First-principles data

When an O vacancy plus F close to the interface between Al2O3 and the (0001) face of GaN (1.1 Å inside the a-Al2O3 layer, measured from interface 1 with the Ga-face (0001) of GaN) is calculated with HISS (remark: one site in one model; shallow levels aren't counted; includes a wider rearrangement of the stack; its depth differs with its charge), the charge state with minimum formation energy at the GaN VBM is 1 e and the q (EF at GaN CBM) is -1 e.

When an O vacancy plus H close to the interface between HfO2 and the (0001) face of GaN (0.8 Å inside the a-HfO2 layer, measured from interface 1 with the Ga-face (0001) of GaN) is calculated with TASK (remark: one site in one model; shallow levels aren't counted; the passivant doesn't stay bonded at the defect; includes a wider rearrangement of the stack), the charge state with minimum formation energy at the GaN VBM is 3 e and the q (EF at GaN CBM) is 1 e.

We ran TASK on a three-N-backbonded Si dangling bond plus SH near the interface between Si3N4 and the polar faces of GaN (5.1 Å inside the a-Si3N4 layer, measured from interface 2 with the N-face (000-1) of GaN) (remark: one site in one model; shallow levels aren't counted; a lower structure may be missing; the passivant also bonds to other atoms; its rebonding leaves an atom further out short of a bond; its depth differs with its charge) and found that its charge state with minimum formation energy at the GaN VBM is 2 e and its q (EF at GaN CBM) is 0.00 e.